{"compound": "Li2MnReO6", "space_group": "R3", "method": "r2SCAN", "remark": "the magnetic order is undecided", "magnetic moment [μB per atom]": 0.10}
{"compound": "Zr6Os7Si5", "space_group": "P-62m", "method": "PBE", "magnetic moment [μB per atom]": 0.00}
{"compound": "Cs2PbSn", "space_group": "C2/c", "method": "r2SCAN+rVV10", "magnetic moment [μB per atom]": 0.00}
{"compound": "SrPtTl2", "space_group": "Cmcm", "method": "PBE", "ρ [g/cm³]": 10.77, "formation energy ΔEcp relative to the most competing phases [meV atom⁻¹]": 7, "cohesive energy of the solid [eV/atom]": 3.24, "total density of states (TDOS) at EF [per eV per atom]": 0.55}
{"compound": "N3S3Cl3", "space_group": "R3m", "method": "HSE06+D3", "atomic volume [Å³/atom]": 21.6}
{"compound": "Pb4Y3F17", "space_group": "R-3", "method": "r2SCANh", "magnetic moment [μB per atom]": 0.00}
{"compound": "CmB6", "space_group": "Pm-3m", "method": "r2SCAN", "formation energy from the elements [eV/atom]": -0.48}
{"compound": "BaSc2S4", "space_group": "R-3m", "method": "PBE", "formation energy from the elements [eV/atom]": -2.02}